aqueous oxidation of the Si-C bond of SiF3-CH3 (a cluster model of a low-k organosilicate) by peracetic acid, with 3 extra water molecules treated explicitly, 1 mol L⁻¹ etchant, oxidation via a multistep mechanism / LC-ωPBE-D3(BJ)/SMD//B3LYP-D4 (remark: this method missed its lab check) / Gibbs free energy of the reactant complex relative to the separated reactants at 25 °C 27.5 kJ mol⁻¹ / Gibbs energy of the first transition state relative to the separated reactants (2 Si-O bonds form and H transfer, 25 °C) 80.6 kJ/mol / ΔG$_{IM}$ relative to the sum of the isolated reactants (adduct intermediate, T = 25 °C) 52.3 kJ mol⁻¹ / Gibbs energy of the second transition state relative to the separated reactants (C-O forms, Si-C breaks and O-O breaks, 25 °C) 158.2 kJ/mol / ΔG of the product complex vs. separated reactants (25 °C) -310.9 kJ mol⁻¹
the aqueous cleavage of the Si-N bond of Si(NH2)2F-NHSiH3 (a cluster model of silicon nitride) by acid hydrolysis with H3O⁺, 2 further explicit waters, etchant at 1 mol/L, associative path / r²SCAN-D4/SMD//B3LYP-D4 (remark: this method missed its lab check) / Gibbs free energy of the reactant complex relative to the separated reactants at 25 °C -14.6 kJ mol⁻¹ / Gibbs free energy change at 25 °C from the separated reactants to transition state 1 (Si-O bond-forming step) -3.8 kJ mol⁻¹ / relative Gibbs energy of intermediate 1 (adduct, 25 °C, separated reactants = 0) -26.4 kJ mol⁻¹ / TS2 free energy vs. free reactants (3 H transfers, 25 °C) -25.6 kJ mol⁻¹ / free energy of intermediate 2 (an adduct) with respect to the isolated reactants at 25 °C -83.7 kJ mol⁻¹ / G$_{rel}$ of the 3rd TS (Si-O bond-forming step, T = 25 °C, zero at separated reactants) -59.4 kJ mol⁻¹
ethylenediamine-promoted aqueous Si-Si hydrolysis in SiH(SiH$_3$)$_2$-SiH$_3$ (Si cluster model), associative pathway, 3 additional explicit waters, etchant concentration 1 mol/L / r²SCAN-D4/SMD//B3LYP-D4 (remark: this method missed its lab check) / Gibbs free energy of the reactant complex relative to the separated reactants at 25 °C 25.9 kJ mol⁻¹ / Gibbs free energy change at 25 °C from the separated reactants to transition state 1 (Si-O bond-forming step) 69.8 kJ mol⁻¹ / relative Gibbs energy of intermediate 1 (adduct, 25 °C, separated reactants = 0) 59.8 kJ mol⁻¹ / G$_{rel}$(TS2) for Si-Si scission and H transfer (T = 25 °C, isolated reactants = 0) 70.8 kJ mol⁻¹ / relative free energy of the bond-cleaved second intermediate bearing a new group on its center (25 °C, sum of isolated reactants set to zero) 61.8 kJ mol⁻¹ / ΔG(separated reactants → H-transfer TS3) at 25 °C 64.0 kJ mol⁻¹
the aqueous cleavage of the In-N bond of [In(OH)3-NH2]⁻ (a cluster model of InN in an alkali) by HF2⁻, 3 further explicit waters, etchant at 1 mol/L, a path on which the metal first binds the new group / LC-ωPBE-D3(BJ)/SMD//B3LYP-D4 (remark: this method missed its lab check; continuum solvation is poor at so high a charge; includes the metal's uptake of water; the metal may hold too few waters) / Gibbs free energy of the reactant complex relative to the separated reactants at 25 °C -44.5 kJ mol⁻¹ / Gibbs free energy change at 25 °C from the separated reactants to transition state 1 (In-F bond-forming step) -31.1 kJ mol⁻¹ / Gibbs free energy of the first intermediate (bond intact, new non-water ligand on the metal) relative to the separated reactants at 25 °C -60.7 kJ mol⁻¹ / Gibbs free energy change ΔG on going from the separated reactants to the second TS (In–F bond formation) at 25 °C -50.1 kJ mol⁻¹ / second-intermediate free energy referenced to the free reactants (bond not yet broken, entering group other than water bonded to the metal, 25 °C) -66.4 kJ mol⁻¹ / ΔG(separated reactants → In-N cleavage TS3) at 25 °C -35.0 kJ mol⁻¹
aqueous cleavage of the Si-Si bond of SiH3-SiH3 (a cluster model of silicon) by two HF, with 3 extra waters treated explicitly, 1 mol L⁻¹ preassembled etchant, direct pathway involving no adduct / ωB97M-V/C-PCM//B3LYP-D4 (remark: this method missed its lab check) / Gibbs free energy of the reactant complex relative to the separated reactants at 25 °C 33.8 kJ mol⁻¹ / ΔG‡ relative to separated reactants (Si-F forming, Si-Si breaking, 5 H transfers, 25 °C) 129.9 kJ mol⁻¹ / ΔG of the product complex vs. separated reactants (25 °C) -58.4 kJ mol⁻¹
aqueous cleavage of the In-O bond of In(OH)2(H2O)-OSn(OH)3 (a cluster model of an oxide of In, Ga, Zn or Sn, such as IGZO or ITO) by HF, 3 additional explicit waters, etchant concentration 1 mol/L, via initial coordination of the entering group to the metal / ωB97M-V/SMD//B3LYP-D4 (remark: this method missed its lab check; includes the metal's uptake of water; the metal may hold too few waters; forms with a further bridge, which can be much lower, were left out) / Gibbs free energy of the reactant complex relative to the separated reactants at 25 °C -83.5 kJ mol⁻¹ / Gibbs free energy change at 25 °C from the separated reactants to transition state 1 (In-F bond-forming step) -58.2 kJ mol⁻¹ / Gibbs energy with respect to the infinitely separated reactants of the intermediate with the bond intact and a new group other than water coordinated to the metal at 25 °C -112.2 kJ mol⁻¹ / relative free energy of TS2 at 25 °C (In-O cleavage, separated reactants taken as zero) -62.8 kJ mol⁻¹ / ΔG of the product complex vs. separated reactants (25 °C) -73.3 kJ mol⁻¹
cleavage of the Si(OH)$_2$-Si backbond by HF$_2$⁻ in water on an edge of the H-capped Si10 cage model of Si(100), associative pathway, 3 additional explicit waters, etchant concentration 1 mol/L / PBE0-D3(BJ)/SMD//B3LYP-D4 (remark: this method missed its lab check) / Gibbs free energy of the reactant complex relative to the separated reactants at 25 °C 4.9 kJ mol⁻¹ / free energy of TS1 (Si–F formation with H transfer) relative to the isolated reactants at 25 °C 54.0 kJ mol⁻¹ / relative Gibbs energy of intermediate 1 (adduct, 25 °C, separated reactants = 0) 35.3 kJ mol⁻¹ / Gibbs free energy ΔG at 25 °C of the second transition state, in which the Si–Si bond breaks, referenced to infinitely separated reactants 38.3 kJ mol⁻¹ / relative free energy of the bond-cleaved second intermediate bearing a new group on its center (25 °C, sum of isolated reactants set to zero) 25.1 kJ mol⁻¹ / Gibbs free energy of TS3 (3 H transfers) relative to the separated reactants at 25 °C 30.2 kJ mol⁻¹
Si-O bond breaking by H$_3$PO$_4$(aq) plus H$_3$O⁺(aq) in SiO$_2$ modeled as a Si(OSiH$_3$)(OH)$_2$-OSiH$_3$ cluster, microsolvated by 3 additional H2O, c(preassociated etchant) = 1 mol/L, associative path / ωB97M-V/C-PCM//B3LYP-D4 (remark: this method missed its lab check) / Gibbs free energy of the reactant complex relative to the separated reactants at 25 °C 20.8 kJ mol⁻¹ / Gibbs free energy change at 25 °C from the separated reactants to transition state 1 (Si-O bond-forming step) 57.4 kJ mol⁻¹ / relative Gibbs energy of intermediate 1 (adduct, 25 °C, separated reactants = 0) 46.1 kJ mol⁻¹ / relative free energy of the second transition structure (H transfer) at 25 °C, with the sum of the isolated reactants set to zero 68.2 kJ mol⁻¹ / free energy of intermediate 2 (an adduct) with respect to the isolated reactants at 25 °C 63.3 kJ mol⁻¹ / ΔG of the product complex vs. separated reactants (25 °C) 37.6 kJ mol⁻¹